Calculated properties

DD-PBE0 on HSE06 geometries predicts that N on O's site next to Zn on In's site in bixbyite In2O3 (Ia-3) (charge +1, spin 1/2, on the In site with 6 O at a mean 2.19 Å, about C1 symmetry, nucleus: In with 5 O at 2.16 to 2.20 Å and 1 N at 2.27 Å, 2.27 Å from the atom with the most spin) has a NQCC of ¹¹⁵In of 127 MHz and a spin-up minus spin-down electron count in the atom's Voronoi cell of -0.001 electrons.